Simulation summary

## Ge₄S₃Se (No. 2), Br_{Se} defect, alloy with ordered site occupancies
HSE results
shortest Br–Ge bond length, q = +1: 2.65 Å
Br off-site displacement, q = +1: 0.06 Å
shortest Br–Ge bond length, q = -1: 2.52 Å
Br off-site displacement, q = -1: 0.09 Å

## Ge₄SSe₃ (No. 2), Br_{S} defect, alloy with ordered site occupancies
DD-RSH-CAM results
shortest Br–Ge bond length, q = +1: 2.65 Å
Br off-site displacement, q = +1: 0.05 Å